second transition state in the aqueous cleavage of the Sn-O bond of Sn(OH)3-OSn(OH)3 (a cluster model of SnO2) by acetic acid, 3 further explicit waters, etchant at 1 mol/L, a path on which the metal first binds the new group; at this point: Sn-O forms and Sn-O breaks
functional: B3LYP-D4/C-PCM
Sn–O(leaving group) distance: 2.880 Å
magnitude of the unstable-mode frequency: 104 1/cm
bond-forming Sn–O distance: 2.257 Å
angle between the incoming and leaving groups at the reaction center: 152 degrees

first transition state in the aqueous cleavage of the Sn-O bond of Sn(OH)3-OIn(OH)2(H2O) (a cluster model of an oxide of In, Ga, Zn or Sn, such as IGZO or ITO) by HF with H3O⁺, 3 further explicit waters, etchant at 1 mol/L, its parts already together, a path on which the metal first binds the new group; at this point: Sn-F forms
functional: B3LYP-D4/C-PCM
Sn–O(leaving group) distance: 2.097 Å
magnitude of the unstable-mode frequency: 84 1/cm
bond-forming Sn–F distance: 3.048 Å
angle between the incoming and leaving groups at the reaction center: 84 degrees